elementary step CH₃NH₂* → CH₃* + NH₂* on the Mo/N termination of β-Mo₂N(001) by optB88-vdW//rev-vdW-DF2 (remark: the same calculation in rev-vdW-DF2 missed its lab check) -> activation barrier from the adsorbed reactant 2.12 eV, energy of the transition state relative to the gas-phase reactant 0.60 eV
nitrogen on carbon's site in a stack of monoclinic HfO₂(001) sandwiched between Ti₃AlC(001) electrodes, N = 7.5×10¹³ cm⁻², inside the electrode at 2.1 Å from interface 1, first shell of 6 Ti by LAK (remark: one site in one model) -> Bader charge of the N atom -2.09 e
He + La system (two neutral atoms in free space), lowest-energy electronic solution found, interaction potential in units of the bare nucleus–nucleus Coulomb energy by scalar-relativistic r2SCAN (remark: not checked against measurements; r2SCAN's free La atom has a configuration that isn't the lowest in CCSD(T)) -> screening function (2 Å apart) 0.000813, screening function (2.2 Å apart) 0.000456, screening function (2.4 Å apart) 0.000300, screening function (2.6 Å apart) 0.000216, screening function (2.8 Å apart) 0.000173, screening function (3 Å apart) 0.000143
the gas-phase ion-pair formation e⁻ + Mo(O2CH)2 → Mo(O2CH)⁺ + O2CH⁻ + e⁻ by CCSD(T)//ωB97X-D3(BJ) (remark: not checked against measurements) -> thermochemical threshold energy at 0 K 8.84 eV
In₂O₃ (amorphous), In atom (neighbours O at 2.09, 2.14, 2.19, 2.19 and 2.64 Å; H at 1.85 Å; nearest metal In at 3.12 Å; 1.85 Å from the defect) at an O vacancy holding one H (charge +1; as H on metal; the missing O was bonded to 3 In; nearest metals In at 1.6 Å, In at 2.2 Å, In at 2.4 Å, In at 3.1 Å and In at 3.8 Å) by LAK on r2SCAN geometries (remark: such values missed their lab check, which had only other elements; a learned potential made the glass; includes a lasting rearrangement of the glass) -> quadrupole coupling C_Q of ¹¹⁵In -206 MHz, field-gradient asymmetry η 0.60
H-terminated Si₀.₅Ge₀.₅(100)-(2×1) (one H per dimer atom), reaction SiH3Me → SiH2Me* + H* (opening one of the surface's Si-Ge bonds; SiH3Me = methylsilane), 1.22 nm² supercell, gas pressure 10 Pa by transition-state theory on optB88-vdW//r2SCAN+rVV10 (remark: r2SCAN+rVV10 missed its lab check on sticking probabilities; one random arrangement of the alloy; with estimated vibrations) -> Arrhenius activation energy of the reaction from the adsorbed state (250 °C) 1.79 eV, log10 of the rate constant of the reaction from the adsorbed state in s⁻¹ (250 °C) -4.4, log10 of the reverse rate constant in s⁻¹ (250 °C) -4.9, log10 of the reaction probability per collision (250 °C) -17.1
aqueous conversion of [ZrCl3(OH)(H2O)2] (distorted octahedral, singlet) to [ZrCl3(OH)(H2O)3] (capped trigonal prismatic, singlet), reaction balanced with liquid water by r2SCAN-D4/SMD//B3LYP-D4 with no outer waters (remark: not checked against measurements) -> standard Gibbs energy change at 25 °C 21.7 kJ/mol
gaseous Hf(NEt2), name: (diethylamido)hafnium by binary-encounter-Bethe (BEB) theory on Hartree-Fock orbitals with an ωB97M-V threshold (remark: not checked against measurements; Hartree-Fock's electronic state may differ from DFT's) -> total electron-impact ionization cross section at 8 eV 1.33 Å², total electron-impact ionization cross section at 10 eV 2.87 Å², total electron-impact ionization cross section at 12 eV 4.26 Å², total electron-impact ionization cross section at 15 eV 6.29 Å², total electron-impact ionization cross section at 20 eV 10.1 Å², total electron-impact ionization cross section at 30 eV 15.1 Å²
cubic Ta (tantalum) (No. 229), Ta vacancy at the (110) unstable stacking fault along the 1/2[11̄1] slip path by r²SCAN (remark: not checked against measurements) -> segregation energy (on the site nearest the fault plane, negative if bound) -0.626 eV
splitting of the silicon model compound SiH(SiH₃)₂-SiH₃ at the Si-Si bond by HCl in water, 1 M pre-complexed etchant, +3 explicit H2O, direct reaction, no adduct formed by PBE0-D3(BJ)/SMD//B3LYP-D4 (remark: this method missed its lab check) -> Gibbs energy barrier at 25 °C (largest rise from the reactants or any minimum reached first) 141.8 kJ/mol, log10 of the Eyring rate per bond in s⁻¹ (25 °C, 1 mol/L of preassociated etchant) -12.0
Cl-adsorbed Mo(100) (θ = 20.2 Cl/nm², initially adsorbate-free surface), reaction HCl(g) → Cl(surface) + 1/2 H2(g), surface area of 0.79 nm² per cell by rev-vdW-DF2//r2SCAN+rVV10 (remark: r2SCAN+rVV10 missed its lab check; a rebuilt layer, which a real surface needn't reach; its electronic state is in doubt; r2SCAN+rVV10's magnetism here may be an artefact) -> mean reaction energy (from zero up to this coverage) -0.94 eV
Si4O5N2 on Si(001), mean line of the regular N atoms inside the amorphous Si4O5N2 in a stack by PBEsol on HSE06 geometries (remark: one small model of the interface) -> standard deviation over atoms of the initial-state N 1s shift 0.24 eV
Ru single atom on freestanding 1H-MoS₂ (monolayer) with a 21.8° tilt grain boundary of 5-7 dislocation cores and S-S bonds, where the atom settles on the sheet by r2SCAN+rVV10 (remark: the spin state depends on the k-mesh) -> Hirshfeld moment of Ru 0.02 μB, net spin moment 2 μB
methylated amorphous SiO₂ as a model for SiOCH, with 2.8 Si–CH₃ nm⁻² and 1.4 OH nm⁻², reaction [C2H3O2]* + Ru(acac)3 → acac* + [C2H3O2]Ru(acac)2 (Ru(acac)3 = tris(acetylacetonato)ruthenium) at a full inhibitor layer of acetic acid (bound by AcOH + OH* → C2H3O2* + H2O; 0.7 per nm²), A = 1.45 nm² per cell by r2SCAN+rVV10 (remark: not checked against measurements; one patch of a glass that a learned potential made; the by-product is still bonded; the slab may have a lower form) -> reaction energy (from the separated reactants to an intermediate that still holds the by-product) 0.44 eV
underdense amorphous InGaZnO₄ of density 5.53 g/cm³, Zn atom (bonded to 5 O at 1.95 to 2.19 Å), defect-free, melt-quenched sample 2 by HSE06 on r2SCAN geometries (remark: such values missed their lab check; a learned potential made the glass) -> quadrupole coupling C_Q of ⁶⁷Zn -20.3 MHz
SiFI₂* → SiI₂* + F* on Co/Si-terminated CoSi(100) by harmonic transition-state theory on RPBE//rev-vdW-DF2 -> log10 of the forward rate constant in s⁻¹ (200 °C) -4.8, log10 of the forward rate constant in s⁻¹ (300 °C) -1.7, log10 of the forward rate constant in s⁻¹ (400 °C) 0.5, log10 of the backward rate constant in s⁻¹ (300 °C, per site at unit coverages) -0.2
clean Ge(100)-p(2×2) with buckled dimers, one impact of a neutral 25 eV Ar atom, incident along the normal, on a line that passes 0.78 Å from Ge 3.0 Å below the top and 1.28 Å from Ge 4.4 Å below the top, slab at 0 K, depths below the host's highest atom, negative above it by r2SCAN molecular dynamics (remark: one trajectory, not a mean) -> gain in potential energy (at 204.5 fs) 13.78 eV
carbon-bridged OSG (SiCOH) with bridging CH₂:O = 1:3 (model Si₃₂C₁₆O₄₈H₃₂), reaction Si-O + NH3 → Si-NH2 + H-O of one molecule with one Si-O bond, molecule alongside, prior to cleavage of one 1.62 Å bond chosen for its low-lying saddle point, between the attacked Si (bonded to 4 O) and the leaving O (bonded to 2 Si, angle at O 162°) by r2SCAN+rVV10 (remark: the glass is a bond-switching model) -> Bader charge of the attacked Si 3.27 e, Bader charge of the leaving O -1.64 e, Bader charge of the molecule's N -1.30 e, Bader charge of the transferred H 0.43 e
Al + Ru system (two neutral atoms in free space), lowest-lying state found, classical elastic scattering, repulsive part of the interaction, vs. relative kinetic energy by scalar-relativistic r2SCAN (remark: not checked against measurements) -> momentum-transfer cross section (at 100 eV) 3.58 Å², momentum-transfer cross section (at 300 eV) 2.17 Å², momentum-transfer cross section (at 1000 eV) 1.07 Å², momentum-transfer cross section (at 3000 eV) 0.514 Å²
amorphous HfO₂ with 6.7 OH/nm², reaction O-[C8H11O2Si]* + Hf(NMe2)4 → O-Hf(NMe2)3* + [C8H11O2Si]NMe2* (Hf(NMe2)4 = tetrakis(dimethylamido)hafnium) at a full inhibitor layer of trimethoxy(phenyl)silane (bound by SiPh(OMe)3 + H* → SiC8H11O2* + CH4O; 2.5 per nm²), less one molecule per cell,, 1.19 nm² supercell, gas pressure 10 Pa by transition-state theory on optB88-vdW//r2SCAN+rVV10 (remark: not checked against measurements; an unconfirmed saddle; one patch of a glass that a learned potential made; the reference layer relaxed to a lower form; with estimated vibrations) -> log10 of the rate constant of the reaction from the adsorbed state in s⁻¹ (250 °C) -3.7
aqueous conversion of [WF5(H2O)] (octahedral, doublet) to [WF5(H2O)2] (pentagonal bipyramidal, doublet), reaction balanced with liquid water by ωB97M-V/SMD//B3LYP-D4 with no outer waters (remark: not checked against measurements) -> standard Gibbs energy change at 25 °C 23.3 kJ/mol
interstitial H near the interface of SiO2 on the polar faces of GaN, 5.0 Å into the GaN from interface 1, the Ga face, (0001), of GaN against SiO2, bonded to 1 N at charge +1, bonded to 3 Ga at charge -1 by HSE06 (remark: one site in one model; one charge is only metastable; this method missed its lab check) -> transition level above valence band of GaN (+1/0) 3.79 eV, transition level below conduction band of GaN (+1/0) -0.58 eV, transition level above valence band of amorphous SiO2 (+1/0) 4.81 eV, transition level below conduction band of amorphous SiO2 (+1/0) 2.66 eV
clean (111) facet of Cu, reaction Hf(NMe2)4 → Hf(NMe2)3* + NMe2* (Hf(NMe2)4 = tetrakis(dimethylamido)hafnium) at a full inhibitor layer of hexanethiol (bound by HexSH → C6H13S* + ½ H2; 6.1 per nm²), less one molecule per cell,, 1.48 nm² supercell, gas pressure 10 Pa by transition-state theory on r2SCAN+rVV10 (remark: not checked against measurements; a surface atom is drawn up, over an unknown barrier; from a constrained structure, not a true saddle; its electronic state is in doubt; the final products' energy is unknown; with estimated vibrations) -> log10 of the net rate per site in s⁻¹, ignoring competing reactions (150 °C) -53.8, log10 of the net rate per site in s⁻¹, ignoring competing reactions (250 °C) -44.5, log10 of the net rate per site in s⁻¹, ignoring competing reactions (350 °C) -38.2
oxygen vacancy in a metal-insulator-metal structure with amorphous HfO₂ and Pt(111) electrodes, interface 1, a-HfO₂ side, 3.5 Å from the electrode's surface plane, site bonded to 3 Hf, 9.9×10¹³ /cm² by HSE06 (remark: one site in one model; includes another atom's leaving its site; run without spin) -> number of Bader electrons that the electrode gains from the defect 0.82